DFT results

| Crystal | Case | Functional | Remark | Segregation energy, E_seg, with respect to the most stable bulk site in Ru (negative for attraction) [eV] |
|---|---|---|---|---|
| Ta diffusion along the (21-31) twin boundary in hcp Ru | - | RPBE | the same calculation in r2SCAN missed its lab check | -0.54 |
| W diffusion along the coincidence interface of Ru(0001) with bcc Ta(110) | 6:5 coincidence cell, rotation angle 19.5°, Ta strained by 0.2% and -1.8% | GGA-PBEsol | the same calculation in r2SCAN missed its lab check; an idealized interface; metastable, as the host can rebuild around the defect | -0.11 |